PBEsol run on AgPd4Y in F-43m, no. 216 finished: density of states within about 0.2 eV of the Fermi level = 0.780 states/eV per atom, shear modulus (Hill average) = 61.34 GPa, Young's modulus (Hill average) = 161.9 GPa, elastic constant C11 = 215.8 GPa, elastic constant C12 = 116.2 GPa, elastic constant C44 = 70.54 GPa